DFT-PBEsol run on V2CS (P6_3/mmc, hexagonal) finished: energy of formation = -0.86 eV/atom
DFT (r2SCAN) run on Ba3CdO4 (Amm2, orthorhombic) finished: energy of formation = -2.34 eV/atom
DFT (r2SCAN) run on Ag3Co3Al (R3m, rhombohedral), ferromagnetic order (remark: doubtful) finished: energy of formation = 0.20 eV/atom
BEEF-vdW run on Ru2Ag2Co (R3m) (remark: doubtful: it includes the strain energy of another functional's geometry) finished: energy of formation = 0.31 eV/atom
DFT (LDA) run on Co4Rh5Zn (P4/mmm, tetragonal) (remark: doubtful: it includes the strain energy of another functional's geometry) finished: energy of formation = 0.08 eV/atom
PET-OMat-S (machine-learned potential) run on Rh7Sn (Fm-3m, cubic) finished: energy of formation = -0.12 eV/atom
PET-MAD-S 1.6 (machine-learned potential) run on ZrCu2Ga (P63/mmc) finished: energy of formation = -0.39 eV/atom
DFT (r2SCAN) run on Sc4TaP5 (Immm, orthorhombic) finished: energy of formation = -1.48 eV/atom
DFT-PBEsol run on TiInBr6 (R-3) finished: energy of formation = -1.13 eV/atom
DFT-PBEsol run on C12H8AgN5O3 (C2) (remark: doubtful: it includes the strain energy of another functional's geometry) finished: energy of formation = 0.01 eV/atom
DFT (r2SCAN) run on Mn2Pd5Si (Pbam, orthorhombic) (remark: not the ground state) finished: energy of formation = -0.57 eV/atom
DFT-PBEsol run on MnFe2Ga (P4/mmm, tetragonal) (remark: not the ground state) finished: energy of formation = -0.04 eV/atom